First-principles data

rock-salt ZrC (Fm-3m), +2% uniaxial strain along [111]; SG4; frequency of the lowest Γ-point optical mode (negative values denote imaginary frequencies) 430.9 cm^-1
HMgPRa (#156), +1% biaxial strain in the (0001) plane, other dimensions held; rVV10+SOC; frequency of the lowest Γ-point optical mode (negative values denote imaginary frequencies) 115.6 cm^-1
TaIrGe (F-43m), -1% biaxial strain in the (110) plane; PBEsol; frequency of the lowest Γ-point optical mode (negative values denote imaginary frequencies) 180.4 cm^-1; average high-frequency dielectric constant 18.33; isotropically averaged refractive index n(λ → ∞) 4.282
CrTiSi2C4 (P3m1); PBEsol; frequency of the lowest Γ-point optical mode (negative values denote imaginary frequencies) 83.07 cm^-1
CsCuSe (#63), +2.4% uniaxial strain along [100]; LDA; frequency of the lowest Γ-point optical mode (negative values denote imaginary frequencies) 20.01 cm^-1
Al2N5Sc2Y (#160); PET-OMat-S+D3(BJ) (machine-learned potential); frequency of the lowest Γ-point optical mode (negative values denote imaginary frequencies) 113.0 cm^-1
BiLaO4 (#15); r2SCAN; frequency of the lowest Γ-point optical mode (negative values denote imaginary frequencies) 92.47 cm^-1
NbO7Sr2Ta (#8), -4.5% biaxial strain in the (001) plane; r2SCAN; frequency of the lowest Γ-point optical mode (negative values denote imaginary frequencies) 50.38 cm^-1; average high-frequency dielectric constant 3.215; isotropically averaged refractive index n(λ → ∞) 1.793
HfPd2Sr (#123); HISS; frequency of the lowest Γ-point optical mode (negative values denote imaginary frequencies) 56.04 cm^-1
stannic oxide (SnO2) (#61), +1% biaxial strain in the (001) plane; rigid-ion Morse (force field) (remark: doubtful: this method may have relaxed the cell to another structure than the given one); frequency of the lowest Γ-point optical mode (negative values denote imaginary frequencies) 56.82 cm^-1
TiCrSi4C6 (Pmm2); r2SCAN; frequency of the lowest Γ-point optical mode (negative values denote imaginary frequencies) 122.4 cm^-1
chalcopyrite ZnSnN2 (I-42d), at 5 GPa; SevenNet-l3i5+D3(BJ) (machine-learned potential); frequency of the lowest Γ-point optical mode (negative values denote imaginary frequencies) 133.5 cm^-1